DFT results

Q: What does HSE06 give for N on O's site next to Y on Zr's site in monoclinic ZrO2 (P21/c) (charge +1, spin 1/2, on the O site with 3 Zr at a mean 2.09 Å, about C1 symmetry, nucleus: Zr with 6 O at 2.07 to 2.28 Å and 1 N at 2.28 Å, 2.28 Å from the atom with the most spin)?
A: The ⁹¹Zr quadrupole coupling constant C<sub>Q</sub> is 29.1 MHz, the quadrupolar asymmetry parameter η<sub>Q</sub> is 0.14, the ∫(ρ↑ − ρ↓) dV over the atom's Voronoi cell is -0.006 electrons, the s-orbital spin population in the atom's PAW sphere is -0.002 electrons, the atomic p spin population ρ<sub>p</sub> (PAW sphere) is -0.001 electrons and the d contribution to the site's PAW-sphere spin magnetisation is -0.006 electrons.

Task: estimate the r²SCAN+rVV10 result for the reconstructed C54 TiSi<sub>2</sub>(001) slab with 0.6 F per nm² adsorbed (1.57 nm² supercell) (remark: a rebuilt layer, which a real surface needn't reach; from a provisional projection).
Answer: mean ICOHP for F-Ti pairs where the added F binds to 2 Ti -3.20 eV and mean fluorine–titanium bond order (ICOBI) for added fluorine bound to 2 Ti 0.37

Task: estimate the PBE0-D3(BJ) on r²SCAN+rVV10 geometries result for the reaction Mg-O + H2 → Mg-H + H-O of one molecule with one Mg-O bond in glassy MgSiO<sub>3</sub> (reaction at the bond whose TS lies lowest of those examined) (remark: barely checked against measurements; a learned potential made the glass; probably about 0.2 eV too low, to judge by coupled cluster on molecules; the search is unsure in glasses with a metal; a higher saddle may lie on the way).
Answer: activation energy relative to the molecule's lowest-energy state next to the bond 0.75 eV

Q: What does r²SCAN give for an O atom (neighbours Ga at 1.87 Å (which has 4 O), Zn at 2.01 Å (4 O), Zn at 2.01 Å (3 O), Zn at 2.02 Å (4 O); 2.73 Å from the defect) at interstitial H (charge -1; as H on metal; nearest metals Zn at 1.6 Å, In at 2.6 Å, Zn at 2.7 Å, Ga at 3.1 Å and Zn at 3.1 Å) in In-Ga-Zn oxide (amorphous, 5:1:6 metal atomic ratio) (remark: such values missed their lab check; a learned potential made the glass; usually not the lowest form at this charge; includes a lasting rearrangement of the glass)?
A: The ¹⁷O QCC (C_Q) is -3.20 MHz and the η<sub>Q</sub> is 0.49.

Q: What does HISS give for hydrogen interstitial defect in amorphous In-Al-Zn oxide of metal composition In:Al:Zn = 3:1:2 (E<sub>F</sub> at CBM, ½H<sub>2</sub> as reference state, 154-atom structure no. 5) (remark: a learned potential made the glass; the activation energy is too high, to judge by measurements on In-Ga-Zn oxides)?
A: The E<sub>f</sub> + E<sub>m</sub> (lowest formation energy, long-range migration barrier), q = +1 is 0.69 eV.

Q: What does r²SCAN+rVV10 give for Re6 cluster on Ag(111) (lowest-energy geometry found, no chemical reaction with the support) (remark: this method missed its lab check)?
A: The E<sub>b</sub>/n relative to isolated adatoms (positive = attractive) is 2.98 eV, the E/atom above the bulk metal is 2.77 eV, the average energy per atom needed to remove all atoms of the cluster from the surface to vacuum as free atoms is 5.19 eV, the E<sub>frag</sub> (4 + 2 atoms, fragments adsorbed) is 5.15 eV and the E<sub>frag</sub> (3 + 3 atoms, fragments adsorbed) is 5.37 eV.

Task: estimate the r²SCAN result for the Cu-N pair (Cu on Ru's site and interstitial N) in Ru (P6<sub>3</sub>/mmc) (96-atom host supercell) (remark: not checked against measurements; only an order of magnitude, with no vibrational entropy).
Answer: common logarithm of the equilibrium pair formation constant at 100 °C (pairs over the product of unbound solutes, each normalised per host atom, at infinite dilution) 5.2 and common logarithm of the equilibrium pair formation constant at 400 °C (pairs over the product of unbound solutes, each normalised per host atom, at infinite dilution) 3.3

Q: What does DD-r²SCAN give for Au on Si's site next to interstitial Li in diamond cubic Si (Fd-3m) (net spin 1 μB at charge -1 and 0 μB at charge -2) (remark: such values missed their lab check)?
A: The vertical photoionization energy for electron emission from charge state -2 is 0.13 eV and the vertical emission energy for radiative capture of a hole by the defect in charge state -2 is 1.02 eV.

Task: estimate the r²SCAN on HSE06 geometries result for the nitrogen–sodium complex (N<sub>O</sub>–Na<sub>i</sub>) in low quartz (SiO<sub>2</sub>) (charge -1, spin 1/2, about C1 symmetry, nucleus: O with 2 Si at 1.63 Å, 4.08 Å from the atom with the most spin) (remark: this charge is never the stable one).
Answer: nuclear quadrupole coupling constant of ¹⁷O -5.17 MHz and ∫(ρ↑ − ρ↓) dV over the atom's Voronoi cell 0.019 electrons

Task: estimate the r²SCAN result for a Ga atom (bonded to 4 O; 3.85 Å from the defect) at interstitial H (charge +1; as a hydroxyl; nearest metals Zn at 2.5 Å, Zn at 2.6 Å, Zn at 2.6 Å, Zn at 2.7 Å and Zn at 2.7 Å) in amorphous Ga-Zn oxide (Ga:Zn = 1:5) (remark: not checked against measurements; a learned potential made the glass; includes a lasting rearrangement of the glass; without the cell's charged background, about 0.2 eV higher per unit of positive charge; with the core hole its sign may differ).
Answer: initial-state ΔBE(Ga 1s) vs. the Ga mean in the defect-free film 0.17 eV and Ga 1s binding energy shift without final-state effects, relative to the same atom in the absence of the defect 0.01 eV

Q: What does r²SCAN ΔSCF on r²SCAN+rVV10 geometries give for an O atom (in HO2; bonded to H and O, and to In of the surface) of the adsorbed product of the step OH* + H2O2 → OOH* + H2O on (111) facet of In<sub>2</sub>O<sub>3</sub> in the bixbyite structure, hydroxylated to 3.4 bridging OH per nm² (areal coverage of 0.56 per square nanometer) (remark: not checked against measurements; the product may have lower forms)?
A: The initial-state O 1s core-level shift vs. O bonded to H and O in gas-phase H<sub>2</sub>O<sub>2</sub> is 0.11 eV.

Task: estimate the LDA result for the polar Pca2₁ phase of HfO<sub>2</sub> with 6.25 cat.% Ho and compensating vacancies on 1.56% of O sites (0 GPa, Hf<sub>30</sub>Ho<sub>2</sub>O<sub>63</sub> quasirandom supercell, single configuration, single domain, 1-axis on the long axis, 3-axis on the polarization vector as defined from cubic fluorite) (remark: not checked against measurements).
Answer: 33 component of the piezoelectric strain tensor d -2.6 pm/V, 31 component of the piezoelectric strain tensor d -0.8 pm/V, 32 component of the piezoelectric strain tensor d -2.1 pm/V, 15 component of the piezoelectric strain tensor d -1.2 pm/V, 24 component of the piezoelectric strain tensor d 7.6 pm/V and d<sub>33,f</sub> with in-plane substrate clamping, along c -3.61 pm/V